First-principles data

Task: estimate the r2SCAN+rVV10 result for Cu2LiCsI4 [I222].
Answer: electron density of states mass 0.58 m_e, effective density of conduction states at 300 K 1.1e+19 per cm³, distance to the next conduction band 0.53 eV, hole mass 1.8 m_e, hole density of states mass 1.8 m_e and effective density of valence states at 300 K 6.2e+19 per cm³

Task: estimate the DFT (r2SCAN) result for Na4KH5 [C2/m].
Answer: electron density of states mass 1.2 m_e, effective density of conduction states at 300 K 3.4e+19 per cm³, distance to the next conduction band 1.07 eV, hole mass 2.7 m_e, hole density of states mass 9.2 m_e and effective density of valence states at 300 K 7e+20 per cm³

Q: What does r2SCAN+rVV10 give for Np2LaNa3Te6 [C2/m]?
A: The electron density of states mass is 0.79 m_e, the effective density of conduction states at 300 K is 1.8e+19 per cm³, the distance to the next conduction band of its spin is 0.19 eV, the distance to the conduction bottom of the other spin is 0.33 eV, the hole mass is 0.83 m_e and the hole density of states mass is 0.54 m_e.

Task: estimate the DFT (r2SCAN) result for Zn2MgTeO6 [C2/c].
Answer: electron density of states mass 0.32 m_e, effective density of conduction states at 300 K 4.6e+18 per cm³, distance to the next conduction band 2.14 eV, hole mass 4.0 m_e, hole density of states mass 13 m_e and effective density of valence states at 300 K 1.1e+21 per cm³

Task: estimate the DFT (r2SCAN) result for RhK3O4 [P-1].
Answer: electron density of states mass 7.8 m_e, effective density of conduction states at 300 K 5.5e+20 per cm³, distance to the next conduction band 0.09 eV, hole mass 6.8 m_e, hole density of states mass 8.0 m_e and effective density of valence states at 300 K 5.7e+20 per cm³

Q: What does DFT (r2SCAN) give for Na3ZnB5O10 [P21/c]?
A: The electron density of states mass is 0.56 m_e, the effective density of conduction states at 300 K is 1.1e+19 per cm³, the distance to the next conduction band is 0.24 eV, the hole mass is 8.6 m_e, the hole density of states mass is 10 m_e and the effective density of valence states at 300 K is 8.1e+20 per cm³.

Task: estimate the r2SCAN+rVV10 result for C7H9BrClNO4 [P-1].
Answer: electron density of states mass 4.1 m_e, effective density of conduction states at 300 K 2.1e+20 per cm³, distance to the next conduction band 0.06 eV, hole mass 4.8 m_e, hole density of states mass 4.5 m_e and effective density of valence states at 300 K 2.4e+20 per cm³

Task: estimate the DFT (r2SCAN) result for Na3Ti2O10P2F [Fmm2].
Answer: electron density of states mass 6.9 m_e, effective density of conduction states at 300 K 4.5e+20 per cm³, distance to the next conduction band 0.02 eV, hole mass 3.5 m_e, hole density of states mass 5.7 m_e and effective density of valence states at 300 K 3.4e+20 per cm³

Q: What does r2SCAN+U give for Ti3K5F14 [P4/mnc]?
A: The electron density of states mass is 21 m_e, the effective density of conduction states at 300 K is 2.5e+21 per cm³, the distance to the next conduction band of its spin is 0.00 eV, the distance to the conduction bottom of the other spin is 0.69 eV, the hole density of states mass is 15 m_e and the effective density of valence states at 300 K is 1.5e+21 per cm³.

Q: What does DFT (r2SCAN) give for stannite GaZn2CuS4?
A: The electron density of states mass is 0.19 m_e, the effective density of conduction states at 300 K is 2.1e+18 per cm³, the distance to the next conduction band is 0.96 eV, the hole mass is 1.1 m_e, the hole density of states mass is 1.4 m_e and the effective density of valence states at 300 K is 4e+19 per cm³.

Task: estimate the DFT (r2SCAN) result for PbCd2HfO6 [R3].
Answer: electron density of states mass 0.26 m_e, effective density of conduction states at 300 K 3.4e+18 per cm³, distance to the next conduction band 3.17 eV, hole mass 3.5 m_e, hole density of states mass 7.2 m_e and effective density of valence states at 300 K 4.8e+20 per cm³

Task: estimate the r2SCAN+rVV10 result for Tl3TbTm2Se6 [C2/m].
Answer: electron density of states mass 2.4 m_e, effective density of conduction states at 300 K 9.4e+19 per cm³, distance to the next conduction band 0.04 eV, hole mass 0.28 m_e, hole density of states mass 0.31 m_e and effective density of valence states at 300 K 4.4e+18 per cm³

Task: estimate the r2SCAN+rVV10 result for ZrAg2Tl2Se4 [C2/m].
Answer: electron density of states mass 0.66 m_e, effective density of conduction states at 300 K 1.3e+19 per cm³, distance to the next conduction band 0.85 eV, hole mass 0.60 m_e, hole density of states mass 0.82 m_e and effective density of valence states at 300 K 1.9e+19 per cm³

Task: estimate the r2SCAN+U result for WNbCa2O6 [P21/c].
Answer: electron density of states mass 1.8 m_e, effective density of conduction states at 300 K 6.1e+19 per cm³, distance to the next conduction band of its spin 0.27 eV, hole mass 3.6 m_e, hole density of states mass 5.0 m_e and effective density of valence states at 300 K 2.8e+20 per cm³

Q: What does r2SCAN+rVV10 give for PuLi2Br6 [P-31m]?
A: The electron density of states mass is 11 m_e, the effective density of conduction states at 300 K is 8.8e+20 per cm³, the distance to the next conduction band of its spin is 0.20 eV, the distance to the conduction bottom of the other spin is 1.16 eV, the hole mass is 2.2 m_e and the hole density of states mass is 1.4 m_e.

Q: What does r2SCAN+U give for ScTiV2O6 [R3]?
A: The electron density of states mass is 28 m_e, the effective density of conduction states at 300 K is 3.7e+21 per cm³, the distance to the next conduction band of its spin is 0.45 eV, the hole mass is 27 m_e, the hole density of states mass is 22 m_e and the effective density of valence states at 300 K is 2.6e+21 per cm³.